At the r²SCAN level, NV2Zr in Cmmm shows a volume of 13.4 Å³/atom.